[r²SCAN] TaMnIr2 intermetallic [P4/mmm, No. 123]: magnetization M = 0.00 μB/atom
[r2SCAN+rVV10] BiNiFeSbS2 [P2_1, No. 4]: magnetization M = 0.00 μB/atom